HISS predicts that Ga on Al's site next to a vacancy of Al in wurtzite AlN (space group P63mc) (net spin 1 μB at charge -2 and 0 μB at charge -3, in a metastable form at charge -2) (remark: such values missed their lab check) has an E_em^vert (e⁻ capture, initial q = -2) of 2.36 eV, a vertical optical ionization energy, electron to the conduction band, initial charge state -3 of 4.12 eV, a photon energy of vertical emission on hole capture at charge -3, if radiative of 2.50 eV and an optical ionization energy (vertical) for hole detrapping from charge -2 of 4.25 eV. HSE06 predicts that the Sc–C complex (Sc_Si–C_i) in 4H-SiC (space group P63mc) (quasi-cubic Si site, spin moment 0 μB in charge state +1 and 1 μB in charge state 0) (remark: such energies were too low in their lab check) has an E_em^vert (e⁻ capture, initial q = +1) of 0.85 eV, a vertical optical ionization energy, electron to the conduction band, initial charge state 0 of 2.29 eV, a photon energy of vertical emission on hole capture at charge 0, if radiative of 0.85 eV and an optical ionization energy (vertical) for hole detrapping from charge +1 of 2.29 eV. DD-r2SCAN predicts that a C dopant on an O site (C_O) in ordered Hf0.5Zr0.5O2 (space group Pc) (2Hf+2Zr-coordinated O site (mean 2.19 Å), net spin polarization 1 μB in the -1 charge state and 0 μB in the -2 charge state) (remark: one charge is never the lowest (negative U); the host also self-traps holes; such values missed their lab check) has a photon energy of vertical emission on hole capture at charge -2, if radiative of 2.34 eV and an optical ionization energy (vertical) for hole detrapping from charge -1 of 4.44 eV. HISS predicts that a Ni dopant on a Hf site (Ni_Hf) in zircon-type HfSiO4 (total magnetic moment 3 μB for q = +1 and 2 μB for q = 0) (remark: such values missed their lab check) has an E_em^vert (e⁻ capture, initial q = +1) of 6.00 eV, a vertical optical ionization energy, electron to the conduction band, initial charge state 0 of 8.03 eV, a photon energy of vertical emission on hole capture at charge 0, if radiative of 0.18 eV and an optical ionization energy (vertical) for hole detrapping from charge +1 of 2.21 eV. HISS gives interstitial Mo in α-Al2O3 (space group R-3c) (net spin 1 μB at charge +1 and 0 μB at charge 0) (remark: such values missed their lab check) an E_em^vert (e⁻ capture, initial q = +1) of 1.46 eV, a vertical optical ionization energy, electron to the conduction band, initial charge state 0 of 3.77 eV, a photon energy of vertical emission on hole capture at charge 0, if radiative of 5.67 eV and an optical ionization energy (vertical) for hole detrapping from charge +1 of 7.99 eV. DD-r2SCAN gives the Se–Ni complex (Se_Si–Ni_i) in Si (total magnetic moment 1 μB for q = +1 and 0 μB for q = 0) (remark: such values missed their lab check) an E_em^vert (e⁻ capture, initial q = +1) of 0.36 eV, a vertical optical ionization energy, electron to the conduction band, initial charge state 0 of 0.45 eV, a photon energy of vertical emission on hole capture at charge 0, if radiative of 0.70 eV and an optical ionization energy (vertical) for hole detrapping from charge +1 of 0.79 eV. HISS gives the Mg–Zn complex (Mg_Zn–Zn_Ga) in InGaZnO4 (space group P2/m) (ordered cation arrangement, net magnetization 1 μB (q = 0), 0 μB (q = -1)) (remark: such values missed their lab check) an E_em^vert (e⁻ capture, initial q = 0) of 1.58 eV, a vertical optical ionization energy, electron to the conduction band, initial charge state -1 of 3.97 eV, a photon energy of vertical emission on hole capture at charge -1, if radiative of 0.08 eV and an optical ionization energy (vertical) for hole detrapping from charge 0 of 2.46 eV. HISS predicts that a Pd dopant on a Ti site (Pd_Ti) in tetragonal SrTiO3 (total magnetic moment 0 μB for q = 0 and 1 μB for q = -1) (remark: depends on the cell's size; may include a distortion of the host itself; such values missed their lab check) has an E_em^vert (e⁻ capture, initial q = 0) of 0.12 eV, a vertical optical ionization energy, electron to the conduction band, initial charge state -1 of 2.85 eV, a photon energy of vertical emission on hole capture at charge -1, if radiative of 1.21 eV and an optical ionization energy (vertical) for hole detrapping from charge 0 of 3.94 eV. HISS predicts that a Fe dopant on a La site (Fe_La) in hexagonal La2O3 (space group P-3m1) (total magnetic moment 7 μB for q = +2 and 6 μB for q = +1) (remark: such values missed their lab check) has an E_em^vert (e⁻ capture, initial q = +2) of 3.39 eV and a vertical optical ionization energy, electron to the conduction band, initial charge state +1 of 5.89 eV. HISS gives Al on Ga's site next to a vacancy of O in beta-Ga2O3 (space group C2/m) (on the Ga site with 6 O neighbours at a mean 2.00 Å and the O site with 3 Ga neighbours at a mean 1.87 Å, net spin 1 μB at charge +1 and 0 μB at charge 0, in a metastable form at charge +1) (remark: one charge is never the lowest (negative U); the pair isn't bound at some charges; such values missed their lab check) an E_em^vert (e⁻ capture, initial q = +1) of 1.09 eV and a vertical optical ionization energy, electron to the conduction band, initial charge state 0 of 4.12 eV. HISS gives an Al dopant on an Y site (Al_Y) in C-type Y2O3 (Y site type: 6 × O at mean 2.28 Å, spin polarization 0 μB at q = 0 and 1 μB at q = -1) (remark: the host also self-traps holes; such values missed their lab check) a photon energy of vertical emission on hole capture at charge -1, if radiative of 4.64 eV. HISS gives the Mg–vacancy complex (Mg_Hf–V_O) in monoclinic HfO2 (on O bonded to 4 Hf at 2.20 Å on average, magnetization 1 μB per cell at charge -1 and 0 μB per cell at charge -2, not the lowest-energy form at charge -1) (remark: the host also self-traps holes; such values missed their lab check) a photon energy of vertical emission on hole capture at charge -2, if radiative of 3.92 eV and an optical ionization energy (vertical) for hole detrapping from charge -1 of 6.04 eV. r2SCAN gives a Pt dopant on a Zr site (Pt_Zr) in monoclinic ZrO2 (space group P21/c) (total magnetic moment 0 μB for q = 0 and 1 μB for q = -1) (remark: one charge is never the lowest (negative U); such energies were too low in their lab check) an E_em^vert (e⁻ capture, initial q = 0) of 0.27 eV and a vertical optical ionization energy, electron to the conduction band, initial charge state -1 of 2.77 eV.